monoclinic Pt₃VS₃Se₅ (space group Cm, #8) / rVV10 / volume per atom 21.1 Å3/atom